Calculated properties

HSE06+D3(BJ) run on Hf3Se4Te2 (P3m1), neutral vacant selenium site (site 3 of 4), 36-atom host supercell, chemical potentials taken from the elemental phases (remark: doubtful: it includes the strain energy of another functional's geometry) finished: defect formation enthalpy ΔH_f = 4.81 eV